r2SCANh predicts that LiNbMoO6 (P-421m) has a cell volume per atom of 11 Å3/atom.